DFT-HSE06 run on VTa2S6 (space group C2/m, no. 12) finished: calculated direct band gap = 0.54 eV
r²SCAN+U+rVV10 run on Rb3MnGe2Br9 (space group P-3m1) finished: in-plane (ab) hole effective mass = 1.2 mₑ, m*h,∥c = 1.6 mₑ
DFT-r2SCAN run on Au3Pd2Ca8 (space group Cmmm, no. 65) finished: avg. Bader charge (Ca) = 1.29 e, avg. Bader charge (Pd) = -2.30 e, avg. Bader charge (Au) = -1.91 e
r²SCAN+rVV10 run on paraelectric SbSI (space group Pnma) finished: average QTAIM atomic volume of Sb = 22.9 Å^3, average QTAIM atomic volume of S = 26.2 Å^3, average QTAIM atomic volume of I = 41.1 Å^3